compound & functional & r(Hf–Cl) within the adsorbate [Å] \\
\hline
HfCpCl adsorbed on Hf/N-terminated HfN(100) & rev-vdW-DF2 & 2.47 \\